Simulation summary

Q: What does HSE06 on r²SCAN geometries give for a Ga atom (with a share of the trapped electrons; neighbours O at 1.88, 2.00, 2.08 and 2.13 Å; nearest metal In at 2.86 Å; 1.88 Å from the defect) at an O vacancy holding one H (charge -1; as H on metal; the missing O was bonded to 2 In and 1 Ga; nearest metals In at 1.9 Å, Ga at 1.9 Å, In at 2.4 Å, Zn at 2.6 Å and Zn at 3.3 Å) in amorphous In-Ga-Zn oxide (In:Ga:Zn = 2:1:3) (remark: such values missed their lab check; a learned potential made the glass; it may ionize in a larger cell; metals trap two of the electrons, and in HSE06 such forms are almost never as stable as charge +1; the sign means little, as η is near 1)?
A: The ⁷¹Ga quadrupolar coupling constant C_Q is -15.2 MHz and the η (EFG) is 0.76.

Task: estimate the RPBE//r²SCAN+rVV10 result for a neutral B atom on Si's site in H/3C-SiC(001)-2×1 (1.52 nm² cell) (remark: r2SCAN+rVV10 missed its lab check; a carrier lies partly on the slab's underside; includes a rearrangement of the surface; may include the trapping of the dopant's carrier).
Answer: energy change on moving the atom from the ninth to the third layer, beneath a dimer row 0.06 eV

Task: estimate the r²SCAN+rVV10 on r²SCAN geometries result for the recoil ejection of HfF from the surface of amorphous HfO₂ slab, bare before O was replaced by 2 F at 7.5 per nm² (kick along the outward normal to the group HfF as a whole, which has 6 Hf-F bonds to the surface and whose Hf lies 1.82 Å below the highest atom, 1.19 nm² cell at 0 K) (remark: not checked against measurements; a learned potential made the glass).
Answer: single-point removal energy of neutral HfF with no geometry optimization 23.01 eV

Q: What does r2SCAN give for Fe diffusing by the vacancy mechanism in cubic RuSi (Pm3̄m) (on Ru's site, paired with a vacancy of Ru) (remark: not checked against measurements)?
A: The binding energy of the solute–vacancy pair (positive values mean binding) is 0.10 eV.